First-principles data

r²SCAN+rVV10 with HSE06 band edges run on Ba3Nb2O8(0001)/Tl2O(0001) heterostructure finished: valence offset (film less substrate) = -1.03 eV, conduction offset (film less substrate) = 4.19 eV
r²SCAN+rVV10 run on WSi2N4/GaTe vdW heterojunction finished: binding energy = 15.88 meV/Å², spacing = 3.638 Å, interface dipole = -0.111 eV
r²SCAN+rVV10 run on P4/mmm CoPt(101) on Fm-3m Mg2Sn(111) (remark: this method failed a lab check: work of separation) finished: work of separation = 2.14 J/m²
r²SCAN+rVV10 with HSE06 band edges run on monolayer MoS2 on Ta(111) (remark: this method failed a lab check: a barrier's change between two contacts, against spectra) finished: electron barrier = 0.61 eV, hole barrier = 1.468 eV